Fe2Co (space group Fmmm), (010) surface, 6.0 Å film; DFT (PBEsol); average nearest-neighbour interatomic distance 2.391 Å; film thickness (nucleus to nucleus) 3.981 Å; shortest nearest-neighbor distance 2.356 Å
Ga3As2Sb (space group Imm2), (010) surface, 12.3 Å film; DFT (PBEsol); average nearest-neighbour interatomic distance 2.483 Å; film thickness (nucleus to nucleus) 10.81 Å; shortest nearest-neighbor distance 2.455 Å